First-principles data

With RPBE//r2SCAN+rVV10, we obtain for the reaction MoO2Cl2 → MoO2Cl* + Cl* on W(110), with half a layer of O in threefold hollows (2×1) (1.13 nm² cell) (remark: r2SCAN+rVV10 missed its lab check on barriers; a lower path may exist; a structure isn't fully relaxed; other bonds change too) a saddle-point energy relative to the isolated reactants of -0.12 eV.

Calculations on H2 adsorbed on amorphous TiO₂ carrying chemisorbed O-MoH(C₅H₅)₂* (from MoCp2H2 + O-H*, H₂ eliminated), 4.1 OH per nm² (1.46 nm² cell) with HSE06-D3(BJ)//r2SCAN+rVV10 (remark: not checked against measurements; one patch of a glass that a learned potential made) yield an adsorption energy of the intact molecule, negative when bound of -0.11 eV.

Calculations on the reaction Ru(cymene)(chd·H)* + H2 → RuH(cymene)(chd·H)* + H* (with that H on an atom that held the fragment) on amorphous Ta₂O₅ surface with 4.7 OH per nm², after Ru(cymene)(chd) adsorption via H transfer from O-H* to chd, giving O-Ru(cymene)(chd·H)* (1.27 nm² cell, gas at 10 Pa) with transition-state theory on optB88-vdW//r2SCAN+rVV10 (remark: not checked against measurements; a by-product's leaving isn't counted; a lower path may exist; a product has no bond to the surface, and might desorb; one patch of a glass that a learned potential made; other bonds change too; the product can fall back, so it assumes a further step that takes 1 s; the slab has a lower form; with estimated vibrations) yield a log10 of the site-normalised net rate (s⁻¹) at 150 °C, parallel reactions not considered of -8.2, a log10 of the site-normalised net rate (s⁻¹) at 250 °C, parallel reactions not considered of -8.1, a log10 of the site-normalised net rate (s⁻¹) at 350 °C, parallel reactions not considered of -8.6 and a log10 of the site-normalised net rate (s⁻¹) at 450 °C, parallel reactions not considered of -8.9.

Calculations on the reaction [C5H7O2]* + HfCl4 → Cl* + [C5H7O2]HfCl3* at a full inhibitor layer of acetylacetone (enol) (bound by Hacac + OH* → C5H7O2* + H2O; 3.3 per nm²) on amorphous HfO₂ with 6.7 OH/nm² (1.19 nm² cell, gas at 10 Pa) with transition-state theory on r2SCAN+rVV10 (remark: not checked against measurements; from a constrained structure, not a true saddle; one patch of a glass that a learned potential made; the top may be a constrained point on the way into the layer; with estimated vibrations) yield a log10 of the one-way (forward) rate per site in s⁻¹ at 250 °C, with no reverse reaction of 3.6.

Calculations on the reaction Ru(tmm)(CO)3 → Ru(tmm)(CO)2* + CO* (Ru(tmm)(CO)3 = tricarbonyl(trimethylenemethane)ruthenium) at a full inhibitor layer of hexanethiol (bound by HexSH → C6H13S* + ½ H2; 6.1 per nm²), less one molecule per cell, on clean Cu(111) (1.48 nm² cell, gas at 10 Pa) with transition-state theory on r2SCAN+rVV10 (remark: not checked against measurements; an unconfirmed saddle; the inhibitors move aside, over an unknown barrier; with estimated vibrations) yield a log10 of the forward prefactor in s⁻¹ at 250 °C, with the adsorbed state as the initial state of 12.6 and a log10 of the forward rate constant from the adsorbed state (s⁻¹) at 250 °C of -11.4.

Calculations on MoF6 adsorbed on a full inhibitor layer of (dimethylamino)trimethylsilane (bound by SiMe3(NMe2) → SiC5H14N* + ½ H2; 2.0 per nm²), less one molecule per cell, on clean Mo(110) (1.54 nm² cell) with r2SCAN+rVV10 yield a shortest F–Mo distance between the molecule and the surface (F in the molecule, Mo in the surface) of 2.08 Å, a vertical position of the precursor's Mo atom relative to the topmost non-hydrogen atom of the unperturbed layer, positive above of -1.3 Å and a net molecular charge in the adsorbed state (Bader partitioning) of -1.66 e.

Calculations on RuO4 adsorbed on Si(100)-(2×1):OH,H (one pair per dimer, OH confined to one side of the dimer row) (1.18 nm² cell, gas at 10 Pa) with transition-state theory on rev-vdW-DF2//r2SCAN+rVV10 (remark: not checked against measurements; a lower, reacted state exists; an electron probably moves on adsorption) yield a log10 of the fractional coverage of physisorbed or chemisorbed intact molecules in equilibrium with the gas at 250 °C, not counting reactions of -6.0.

With transition-state theory on optB88-vdW//r2SCAN+rVV10, we obtain for the reaction Mo(CO)2(NO)* + H2 → MoH(CO)2(NO)* + H* (with that H on an atom that held the fragment) on amorphous WO3 with 4.1 OH per nm² (a model of tungsten's native oxide), carrying the product of O-H* + Mo(MeCp)(CO)2(NO) → O-Mo(CO)2(NO)* + MeCpH (1.46 nm² cell, gas at 10 Pa) (remark: not checked against measurements; a lower path may exist; includes a rearrangement of the surface; one patch of a glass that a learned potential made; the path was followed in a higher electronic state; the precursor's own reaction is doubtful; the product can fall back, so it assumes a further step that takes 1 s; with estimated vibrations) a log10 of the site-normalised net rate (s⁻¹) at 150 °C, parallel reactions not considered of -20.4, a log10 of the site-normalised net rate (s⁻¹) at 250 °C, parallel reactions not considered of -18.2, a log10 of the site-normalised net rate (s⁻¹) at 350 °C, parallel reactions not considered of -16.7 and a log10 of the site-normalised net rate (s⁻¹) at 450 °C, parallel reactions not considered of -15.6.